At the PBE level, Co substituting for Cu (CoCu) (12-fold site) in cuprostibite (Cu$_{2}$Sb) (-1.5% (001) epitaxial strain, dopant fraction 1/16) shows a density of electronic states g(E) within roughly 0.4 eV on either side of the Fermi level of 0.371 states/eV per atom and a spin polarization around the Fermi energy of -7.30 %.

At the PBEsol level, cubic TaCo$_{2}$ intermetallic [Fd-3m] shows a density of electronic states g(E) within roughly 0.4 eV on either side of the Fermi level of 1.391 states/eV per atom, a spin polarization around the Fermi energy of -10.39 % and a highest spin moment of any atom of 0.301 μ_B.

At the r2SCAN level, Zr substituting for Ti (ZrTi) in orthorhombic ordered Hf$_{0.75}$Ti$_{0.25}$C [Cmmm] (on 1 of 4 sublattice sites) shows a density of electronic states g(E) within roughly 0.4 eV on either side of the Fermi level of 0.128 states/eV per atom.

According to r2SCAN+rVV10, a neutral Ni monovacancy (VNi) in trigonal NiAl$_{2}$ intermetallic [P-3m1] (simulation box of 27 atoms) has a density of electronic states g(E) within roughly 0.4 eV on either side of the Fermi level of 0.435 states/eV per atom.

At the PBE level, orthorhombic NbSb$_{2}$O$_{7}$F [Cmmm] (remark: doubtful) shows a density of electronic states g(E) within roughly 0.4 eV on either side of the Fermi level of 0.054 states/eV per atom.

At the BLYP level, Ag substituting for Mg (AgMg) in tetragonal MgRuSn$_{4}$ intermetallic [I4/mcm] (on 1 of 4 sublattice sites) shows a density of electronic states g(E) within roughly 0.4 eV on either side of the Fermi level of 0.253 states/eV per atom.

According to AM05, TiMoCo6 [P-6m2] has a density of electronic states g(E) within roughly 0.4 eV on either side of the Fermi level of 1.168 states/eV per atom.

At the PBE level, Bi substituting for W in NbWSe3Te [P3m1] (1 in 4) (remark: doubtful: the average over energy may be far from the value at the Fermi level itself, and can even change the other way) shows a density of electronic states g(E) within roughly 0.4 eV on either side of the Fermi level of 0.546 states/eV per atom.

At the GFN1-xTB (tight binding) level, a neutral Se antisite on the Zr site (SeZr) in hexagonal ZrSSe [P6$_{3}$mc] (simulation box of 24 atoms) (remark: doubtful: it relaxed to a cell whose proportions differ from the given one's by over 8%) shows a density of electronic states g(E) within roughly 0.4 eV on either side of the Fermi level of 0.460 states/eV per atom.

According to PW91, Si substituting for Ga (SiGa) (site 3 of 3) in orthorhombic Ti$_{3}$Mo$_{3}$Ga$_{4}$ intermetallic [Amm2] (dopant: Si, 25%) has a density of electronic states g(E) within roughly 0.4 eV on either side of the Fermi level of 0.468 states/eV per atom.

According to PBE, a neutral Rh antisite on the Cu site (RhCu) (3-fold site) in rhombohedral Rh$_{2}$CuN$_{2}$Cl$_{2}$ [R3m] (simulation box of 28 atoms) has a density of electronic states g(E) within roughly 0.4 eV on either side of the Fermi level of 0.466 states/eV per atom.

At the PBEsol level, Ag3Cu3Sn2 [Pmm2] shows a density of electronic states g(E) within roughly 0.4 eV on either side of the Fermi level of 0.279 states/eV per atom.

According to LDA, ZrTa3C4 [Pm-3m] has a density of electronic states g(E) within roughly 0.4 eV on either side of the Fermi level of 0.302 states/eV per atom.

At the revPBE level, L10 CuNi [P4/mmm] (remark: doubtful) shows a density of electronic states g(E) within roughly 0.4 eV on either side of the Fermi level of 1.111 states/eV per atom.

At the PBE level, TaMo2WCN3 [P3m1] shows a density of electronic states g(E) within roughly 0.4 eV on either side of the Fermi level of 0.326 states/eV per atom and a mixing enthalpy with respect to P3m1 TaMo$_{3}$CN$_{3}$ and P3m1 TaW$_{3}$CN$_{3}$ of -10.76 meV atom⁻¹.

According to LDA, tetragonal calcium hafnium tin carbide Ca$_{3}$Hf$_{3}$Sn$_{2}$C$_{2}$ [P-4m2] (remark: doubtful: the average over energy may be far from the value at the Fermi level itself, and can even change the other way) has a density of electronic states g(E) within roughly 0.4 eV on either side of the Fermi level of 0.488 states/eV per atom.

At the PBE level, Ni4AgZn5 [P4/mmm] shows a density of electronic states g(E) within roughly 0.4 eV on either side of the Fermi level of 0.383 states/eV per atom.

At the revTPSS level, Zn substituting for Pt (ZnPt) (site 1 of 3) in tetragonal AlPt$_{3}$ [P4/mbm] (dopant: Zn, 8.33%) shows a density of electronic states g(E) within roughly 0.4 eV on either side of the Fermi level of 0.369 states/eV per atom.

According to PBEsol, a neutral Sn monovacancy (VSn) in tetragonal CoSn$_{2}$ intermetallic [I4/mcm] (simulation box of 24 atoms) has a density of electronic states g(E) within roughly 0.4 eV on either side of the Fermi level of 0.671 states/eV per atom.

At the LAK level, rhombohedral ordered Hf$_{1.5}$Ti$_{1.5}$N$_{2}$ [R32] shows a density of electronic states g(E) within roughly 0.4 eV on either side of the Fermi level of 0.435 states/eV per atom.

At the r2SCAN level, a neutral Ta monovacancy (VTa) in monoclinic hafnium tantalum niobium carbide HfTa$_{2}$NbC$_{4}$ [C2/m] (simulation box of 32 atoms) shows a density of electronic states g(E) within roughly 0.4 eV on either side of the Fermi level of 0.234 states/eV per atom.

According to LDA, tetragonal ScAg$_{2}$ intermetallic [I4/mmm] has a density of electronic states g(E) within roughly 0.4 eV on either side of the Fermi level of 0.444 states/eV per atom.

At the vdW-DF-cx level, Bi substituting for Se (BiSe) (next to 3 Ti) in trigonal TiMoSe$_{2}$Te$_{2}$ [P3m1] (on 1 of 8 sublattice sites) shows a density of electronic states g(E) within roughly 0.4 eV on either side of the Fermi level of 0.464 states/eV per atom.

At the PBE level, Ti2GeSi3 [C2] shows a density of electronic states g(E) within roughly 0.4 eV on either side of the Fermi level of 0.360 states/eV per atom.

According to vdW-DF-cx, orthorhombic W$_{3}$Al$_{5}$ intermetallic [Pmmm] has a density of electronic states g(E) within roughly 0.4 eV on either side of the Fermi level of 0.535 states/eV per atom.

At the optB88-vdW level, eta2-CuAl [C2/m] shows a density of electronic states g(E) within roughly 0.4 eV on either side of the Fermi level of 0.209 states/eV per atom.

According to PBE, a neutral Pt vacancy (site 1 of 2) in IrRhPt6 [P-6m2] (24-atom cell) (remark: doubtful: the cells may differ in a second way, such as a distortion that only some of them made, so their differences needn't come from the stated change) has a density of electronic states g(E) within roughly 0.4 eV on either side of the Fermi level of 1.210 states/eV per atom.

According to PBEsol, Ag substituting for In (AgIn) in Ni3Sn-type InTi$_{3}$ (on 1 of 6 sublattice sites) has a density of electronic states g(E) within roughly 0.4 eV on either side of the Fermi level of 1.252 states/eV per atom.

According to PBE, Cl substituting for O in delafossite PdCoO2 [R-3m] (1 in 14) has a density of electronic states g(E) within roughly 0.4 eV on either side of the Fermi level of 0.395 states/eV per atom.

At the PBE level, CaCl2-type VO2 [Pnnm] shows a density of electronic states g(E) within roughly 0.4 eV on either side of the Fermi level of 0.545 states/eV per atom, a spin polarization around the Fermi energy of 85.42 % and a highest spin moment of any atom of 1.051 μ_B.

According to PBEsol, Co substituting for Fe (CoFe) (next to 6 Al, 6 Cu and 2 Fe) in rhombohedral Fe$_{3}$Cu$_{3}$Al$_{2}$ intermetallic [R-3m] (dopant: Co, 16.7%) has a density of electronic states g(E) within roughly 0.4 eV on either side of the Fermi level of 0.797 states/eV per atom, a spin polarization around the Fermi energy of -48.11 %, a net magnetic moment of the simulation cell (spin only) of 11.47 μ_B and a highest spin moment of any atom of 2.420 μ_B.

At the r2SCAN level, Mg2Cd [Cmcm] (remark: doubtful) shows a density of electronic states g(E) within roughly 0.4 eV on either side of the Fermi level of 0.270 states/eV per atom.